With r²SCAN, we obtain for CuTiVS4 (Pmma) a mean Bader effective charge QB of Cu of 0.62 e, a mean Bader effective charge QB of Ti of 1.84 e, a mean Bader effective charge QB of V of 1.53 e and a mean Bader effective charge QB of S of -1.00 e.
With r²SCAN, we obtain for K2Na3TlO4 (Pnnm) a mean Bader effective charge QB of K of 0.81 e, a mean Bader effective charge QB of Na of 0.84 e, a mean Bader effective charge QB of Tl of 1.23 e and a mean Bader effective charge QB of O of -1.35 e.
With r²SCAN, we obtain for Ca5Ag2 (C2/c) a mean Bader effective charge QB of Ca of 1.14 e and a mean Bader effective charge QB of Ag of -2.85 e.
Calculations on BaPrCuTe3 (Cmcm) with r2SCAN+rVV10 yield a mean Bader effective charge QB of Ba of 1.42 e, a mean Bader effective charge QB of Pr of 1.75 e, a mean Bader effective charge QB of Cu of 0.16 e and a mean Bader effective charge QB of Te of -1.11 e.
With r²SCAN, we obtain for Sr2Cu3AgSb4 (P-4m2) a mean Bader effective charge QB of Sr of 1.43 e, a mean Bader effective charge QB of Cu of -0.12 e, a mean Bader effective charge QB of Ag of -0.23 e and a mean Bader effective charge QB of Sb of -0.57 e.
With r²SCAN, we obtain for rock-salt HoP a mean Bader effective charge QB of Ho of 1.78 e and a mean Bader effective charge QB of P of -1.78 e.
Calculations on BiInS2 (P2) with r2SCAN+rVV10 yield a mean Bader effective charge QB of Bi of 0.53 e, a mean Bader effective charge QB of In of 1.43 e and a mean Bader effective charge QB of S of -0.98 e.
With r²SCAN, we obtain for NpAl4 (Imma) a mean Bader effective charge QB of Np of 0.79 e and a mean Bader effective charge QB of Al of -0.20 e.
Calculations on AgMnF4 (P21/c) with r2SCAN+U yield a mean Bader effective charge QB of Ag of 0.86 e, a mean Bader effective charge QB of Mn of 2.03 e and a mean Bader effective charge QB of F of -0.72 e.
With r2SCAN+rVV10, we obtain for C9H17Cl4N3O5Pt (P-1) a mean Bader effective charge QB of N of -0.67 e, a mean Bader effective charge QB of H of 0.31 e, a mean Bader effective charge QB of Pt of 1.17 e, a mean Bader effective charge QB of C of 0.23 e, a mean Bader effective charge QB of O of -0.94 e and a mean Bader effective charge QB of Cl of -0.46 e.
Calculations on Ti5Zn2 (C2/m) with r²SCAN yield a mean Bader effective charge QB of Ti of 0.57 e and a mean Bader effective charge QB of Zn of -1.28 e.
Calculations on C17H11N3 (P-1) with r2SCAN+rVV10 yield a mean Bader effective charge QB of C of 0.18 e, a mean Bader effective charge QB of H of 0.07 e and a mean Bader effective charge QB of N of -1.28 e.